Q: What does DFT (LDA) give for tetragonal HfSeN2S in I-4m2, no. 119?
A: The average DOS within approximately ±0.2 eV of the Fermi level is 0.530 states/eV per atom.

Q: What does DFT-PBEsol give for orthorhombic CsKFe4As4 in Cmmm, no. 65 (under uniaxial strain of -2.25% in the [100] direction, other dimensions fixed)?
A: The total magnetic moment per atom is 0.3 Bohr magnetons per atom.